First-principles data

r²SCAN gives KFeS2 (C2) a net spin moment of 0.00 μ_B/atom.

r²SCAN+rVV10 gives hexagonal HfI3 (No. 193) a net spin moment of 0.00 μ_B/atom.

PBEsol predicts that orthorhombic ThFeH3 (No. 63) has a net spin moment of 0.00 μ_B/atom.

r²SCAN+D4 predicts that monoclinic S3Cl (No. 5) has a net spin moment of 0.00 μ_B/atom.

r²SCAN+rVV10 gives tetragonal BaCu6As2 (No. 123) a net spin moment of 0.00 μ_B/atom.

r²SCAN+rVV10 gives rock-salt AmTe a net spin moment of 3.50 μ_B/atom.

r²SCAN gives tetragonal Pt2CuZn (No. 123) a net spin moment of 0.00 μ_B/atom.

r²SCAN gives tetragonal AgUO2(PO4) (No. 129) a net spin moment of 0.00 μ_B/atom.